DFT results

According to r2SCAN+U, Fr₂KV₃F₁₂ (space group R-3) has an average Fr Bader charge of 0.96 e, an average K Bader charge of 0.90 e, an average V Bader charge of 2.12 e and an average F Bader charge of -0.77 e.